First-principles data

- short-circuited V/o-Hf₀.₅Zr₀.₅O₂/V heterostructure (polar Pca2_1 phase, all layers (111)-oriented), single-domain ordered-alloy slab with 6 cation planes, bcc vanadium strained to fit it, atomically abrupt interfaces, polarization measured from the cubic fluorite structure: r²SCAN+rVV10 (remark: not checked against measurements; an electrode reconstructed) out-of-plane electric field in the film (negative if it opposes the polarization) 1.3 MV/cm
- SiO₂ glass, reaction Si-O + CH3OH → Si-OCH3 + H-O of one molecule with one Si-O bond, single site chosen for a low-energy product: bond length 1.62 Å, Si under attack with 4 O neighbors, departing O with 2 Si neighbors and a bond angle of 143°: transition-state theory on r²SCAN+rVV10 (remark: not checked against measurements; a learned potential made the glass; may be several orders of magnitude too high; no tunnelling or back reaction) log10 of the rate constant in s⁻¹ (once the molecule is beside the bond, 25 °C) -3.5, log10 of the rate per bond in s⁻¹ (in equilibrium with the gas at 1 bar, 25 °C) -5.2
- elementary step Ru(CH₂C(CH)CH₂)(ads) → Ru(ads) + CH₂C(CH)CH₂(ads) on the Ru(0001) surface: harmonic transition-state theory on optB88-vdW//rev-vdW-DF2 (remark: the same calculation in rev-vdW-DF2 missed its lab check on barriers) log10 of the forward rate constant in s⁻¹ (200 °C) 5.6, log10 of the forward rate constant in s⁻¹ (300 °C) 6.9, log10 of the forward rate constant in s⁻¹ (400 °C) 7.9, log10 of the backward rate constant in s⁻¹ (300 °C, per site at unit coverages) 9.2
- clean (110) surface of InP, reaction Ga (adatom) + In (top layer) → Ga (top layer) + In (adatom) (incorporation of an adatom), A_cell = 1.47 nm²: HSE06-D3(BJ)//r²SCAN+rVV10 (remark: its k-points omit Γ, so the gap may be too wide) theoretical gap of the thin slab with its surface states (with Ga as an adatom) 0.88 eV, highest occupied level of the slab (with Ga as an adatom, relative to vacuum) -4.46 eV, lowest unoccupied level of the slab (with Ga as an adatom, relative to vacuum) -3.58 eV, theoretical gap of the thin slab with its surface states (with Ga in the top layer, and the In atom that it displaced as an adatom nearby) 0.93 eV, highest occupied level of the slab (with Ga in the top layer, and the In atom that it displaced as an adatom nearby, relative to vacuum) -4.43 eV, lowest unoccupied level of the slab (with Ga in the top layer, and the In atom that it displaced as an adatom nearby, relative to vacuum) -3.50 eV
- P segregant at the O-terminated Rh(111)/SiO₂(0001) coincidence interface (SiO₂ as α-quartz), one solute per 0.81 nm² of interface, lattice-matched at 13:4 surface cells with a 13.9° twist, mismatch strain of -1.5% and -1.5% taken up by SiO₂: DFT-r2SCAN (remark: this method missed its lab check; an idealized interface, with no sites tried inside the SiO2; a lower, rearranged form isn't counted; the host has moments that may be an artifact; the fracture surfaces are metastable; the bare oxygen-rich face may have a lower form) Rice-Wang change in the work of separation per solute atom (negative if embrittling) (solute on the Rh fracture surface) -0.93 eV, change in the work of separation per area (solute on the Rh fracture surface) -0.18 J/m²
- the gas-phase dissociative electron attachment e⁻ + ReF2 → ReF⁻ + F: B2GP-PLYP-D3(BJ)//ωB97X-D3(BJ) (remark: not checked against measurements) thermochemical threshold energy at 0 K 4.13 eV
- nitrogen substituting for oxygen in amorphous indium gallium oxide with In:Ga = 1:1, at an O site originally bonded to Ga at 1.82 Å, In at 2.03 Å, Ga at 2.11 Å, Fermi level at the conduction band minimum, against ½N2 and ½O2: DFT-HSE06 (remark: a learned potential made the glass; not checked against measurements, and a related check on crystals missed; a single hole may be bound too weakly; one site in one model; includes a lasting rearrangement of the glass) formation energy (charge 0) 4.62 eV
- Cl/W(110) adlayer system with atomic Cl, slab cell with a surface area of 1.14 nm²: r²SCAN+rVV10//rev-vdW-DF2 (remark: at best metastable in rev-vdW-DF2; lies above a mixture of thinner and denser layers in rev-vdW-DF2) mean formation energy per adsorbate (13.2 per nm², against Cl2(g)) -2.02 eV
- amorphous InGaZnO4 of low density (4.75 g/cm³), Ga atom (bonded to 4 O; 3.39 Å from the defect) at an O vacancy holding one H (charge -1; as H on metal; the missing O was bonded to 1 Ga and 2 Zn; nearest metals Ga at 1.8 Å, Zn at 2.3 Å, Zn at 2.7 Å, In at 3.1 Å and Ga at 3.8 Å): HSE06 on r²SCAN geometries (remark: such values missed their lab check; a learned potential made the glass; metals trap two of the electrons, and in HSE06 such forms are almost never as stable as charge +1) quadrupole coupling C_Q of ⁷¹Ga -25.9 MHz
- a single Ru adatom on bare InP(110): r²SCAN+rVV10 (remark: the adatom is metastable, as it's lower once it enters or rearranges the surface; it lies within the top layers, so is no ordinary adatom) distance to the nearest P atom (at its lowest site) 2.29 Å, height above the clean surface's outermost atom (at its lowest site) -0.72 Å, Bader charge (at its lowest site) -0.09 e, magnitude of its Hirshfeld spin moment (at its lowest site) 1.35 μB
- MoCl₅ adsorbate on a bare α-Al₂O₃(0001) slab, coverage 0.73 per nm², reacted: split into MoCl4 (on Al and O) and Cl (on Al), 1 Mo-Cl bond opened: RPBE-D3//r²SCAN+rVV10 (remark: not checked against measurements; other products may be lower) reactive adsorption energy from the gas (negative if exothermic) -2.94 eV
- solid Ru(cod)(C7H5F3) (C7H5F3 has SMILES FC(F)(F)c1ccccc1), molecular crystal, space group P212121, 4 formula units per primitive cell: rev-vdW-DF2 mean Ru-C bond length 2.211 Å, shortest intermolecular C-H contact 2.50 Å, shortest intermolecular H-H contact 2.13 Å, shortest intermolecular F-H contact 2.57 Å, shortest intermolecular Ru-C contact 4.27 Å
- Si(110) surface with all other surface sites capped by H, reaction GeH3CH3(g) → GeH2CH3* + H* (dissociative adsorption) at two bonded surface atoms (bare Si and bare Si), in-plane supercell area 1.25 nm²: r²SCAN+rVV10 (remark: this method missed its lab check on barriers) activation barrier (from the adsorbed state) 0.42 eV, transition-state energy (relative to the separated reactants) -0.15 eV, reverse barrier 2.32 eV, overall barrier (largest rise from any state to a later one) 0.42 eV
- bare C54-TiSi2(001), reaction Ru(dmpd)2 → Ru(dmpd)* + dmpd* (with further changes of bonds; Ru(dmpd)2 = bis(2,4-dimethylpentadienyl)ruthenium), 1.57 nm² cell: rev-vdW-DF2//r²SCAN+rVV10 (remark: r2SCAN+rVV10 missed its lab check on barriers; a higher saddle may lie on the way; other bonds change too; the saddle may be that of another motion; the slab has a lower form) transition-state energy (relative to the separated reactants) -1.73 eV
- alpha-molybdenum ditelluride, H-on-Te substitution: r²SCAN+rVV10 with HSE06 band edges (remark: this method missed its lab check) transition level above valence band (+1/0) 0.46 eV, transition level below conduction band (+1/0) 0.73 eV, transition level above valence band (0/-1) 0.87 eV, transition level below conduction band (0/-1) 0.32 eV
- gas-phase reaction HfCl4 + Si(OSiH3)3 → HfCl3 + SiCl(OSiH3)3, second reactant: a molecular model of an E′ centre, which is a threefold Si with an unpaired electron; surface modeled: silica: ωB97M-V//ωB97X-D3(BJ) (remark: another of the model's groups binds in the highest saddle, which may lie too low) Eckart tunneling factor at the highest transition state (100 °C) 1, Eckart tunneling factor at the highest transition state (200 °C) 1, Eckart tunneling factor at the highest transition state (300 °C) 1, Eckart tunneling factor at the highest transition state (400 °C) 1